First-principles data

amorphous SiO2 with 4.1 OH groups/nm², intact adsorbed acetone, at a coverage of 0.69/nm²; r²SCAN on r²SCAN+rVV10 geometries (remark: one small patch, and a learned potential made the glass; the surface is metastable, as it has a lower form; at best metastable, as a reacted form is lower); shift of the vacuum level by the adsorbate (relative to the adsorbate-free surface) 0.07 eV